unsupported (111) nanosheet comprising 8 cationic layers of orthorhombic Pca21-ZrO2, c-axis polarization, 4 H2O added to each side of the slab, in-plane cell area 46 Å² by LDA on r²SCAN+rVV10 geometries (remark: not checked against measurements) → bulk energy of the parent phase with respect to monoclinic P21/c bulk 40.1 meV per cation
unsupported (001) nanosheet comprising 6 cationic layers of orthorhombic Pca21-HfO2, polar axis c, with 2 × (OH⁻ added on the positive face and H⁺ added on the negative face) per 26 Å² cell, faces named by its polarization as cut by LDA on r²SCAN+rVV10 geometries (remark: not checked against measurements) → bulk energy of the parent phase with respect to monoclinic P21/c bulk 48.6 meV per cation